Simulation summary

We ran PBEsol on Hf6Ga2N [P-3m1, no. 164] and found that its reflectance at 589 nm is 52.05 %, its refractive index at 589 nm is 3.229, its extinction coefficient at 589 nm is 3.008, its refractive index at 193 nm is 1.734 and its extinction coefficient at 193 nm is 2.159.